First-principles data

Within r2SCAN+U shifted to the HSE06 gap, rhombohedral Ra<sub>2</sub>CoB<sub>6</sub>O<sub>12</sub> (space group R-3, no. 148) is found to have a long-wavelength limit of the optical refractive index n<sub>∞</sub> of 1.70, an optical permittivity ε<sub>opt</sub> of 2.90, a RI at 589 nm of 1.72, an optical anisotropy Δn in the long-wavelength limit of 0.080, a birefringence at 589 nm of 0.084 and an Abbe no. of 67.